Calculated properties

Cs2AuPI6 in P4/mmm by r2SCAN+D3(BJ) => enthalpy of formation -1.0 eV per atom
Fe3Ge in Pm-3m by PBEsol => enthalpy of formation -0.1 eV per atom
LaGa6 in #221 by PET-MAD-S 1.6 (machine-learned potential) => enthalpy of formation 0.2 eV per atom
SnGe3Se3Te in Pm by LDA => enthalpy of formation -0.2 eV per atom
HfPb4Ge5 in #82 by PET-OMat-S (machine-learned potential) => enthalpy of formation 0.3 eV per atom
SnIn2Se4, atomically thin sheet by PBEsol (remark: doubtful: it includes the strain energy of another functional's geometry) => enthalpy of formation -0.5 eV per atom
Zn2PbSb in #6 by LDA (remark: doubtful: it includes the strain energy of another functional's geometry) => enthalpy of formation 0.2 eV per atom
ZrHf3O8 in #21 by SevenNet-l3i5+D3(BJ) (machine-learned potential) => enthalpy of formation -3.5 eV per atom
In2GaAlAs4 in #8 by revPBE (remark: doubtful: it includes the strain energy of another functional's geometry) => enthalpy of formation -0.3 eV per atom
ZnSnO3 in R32, started as R32 by r2SCAN (remark: doubtful: it includes the strain energy of another functional's geometry) => enthalpy of formation -1.7 eV per atom
Li3Au5 in #156 by WC (remark: doubtful: it includes the strain energy of another functional's geometry) => enthalpy of formation -0.2 eV per atom
Tb2Co3P5 in #72 by PBE => enthalpy of formation -0.9 eV per atom